Simulation summary

barium–hafnium neutral-atom pair in isolation, lowest electronic state obtained, classical binary collision, repulsive part of the potential only, energy in the centre-of-mass frame by scalar-relativistic PBE0 (remark: not checked against measurements) => momentum-transfer cross section (at 100 eV) 5.85 Å², momentum-transfer cross section (at 300 eV) 3.74 Å², momentum-transfer cross section (at 1000 eV) 2.13 Å², momentum-transfer cross section (at 3000 eV) 1.20 Å²
carbon–hafnium neutral-atom pair in isolation, lowest electronic state obtained, classical binary collision, repulsive part of the potential only, energy in the centre-of-mass frame by scalar-relativistic Hartree-Fock (remark: not checked against measurements) => momentum-transfer cross section (at 100 eV) 2.59 Å², momentum-transfer cross section (at 300 eV) 1.56 Å², momentum-transfer cross section (at 1000 eV) 0.776 Å², momentum-transfer cross section (at 3000 eV) 0.362 Å²
sodium–bismuth neutral-atom pair in isolation, lowest electronic state obtained, classical binary collision, repulsive part of the potential only, energy in the centre-of-mass frame by scalar-relativistic PBE0 (remark: not checked against measurements) => momentum-transfer cross section (at 100 eV) 4.00 Å², momentum-transfer cross section (at 300 eV) 2.43 Å², momentum-transfer cross section (at 1000 eV) 1.24 Å², momentum-transfer cross section (at 3000 eV) 0.611 Å²
germanium–iodine neutral-atom pair in isolation, lowest electronic state obtained, classical binary collision, repulsive part of the potential only, energy in the centre-of-mass frame by scalar-relativistic LDA (remark: not checked against measurements) => momentum-transfer cross section (at 100 eV) 4.80 Å², momentum-transfer cross section (at 300 eV) 3.01 Å², momentum-transfer cross section (at 1000 eV) 1.68 Å², momentum-transfer cross section (at 3000 eV) 0.881 Å²